Calculated properties

Compound  Space group  Case  Theory  Result
Cu3Ga2Hf2Ni  P3m1  (11-20) facet, d_slab = 4.1 Å  r2SCAN  surface formation energy 1.8 J/m^2
aluminium oxychloride  -  neutral Cl vacancy in a sheet, 24 atoms per supercell, pure elements as reference  MACE-MPA-0+D3(BJ) (machine-learned potential)  defect formation enthalpy ΔH_f 3.6 eV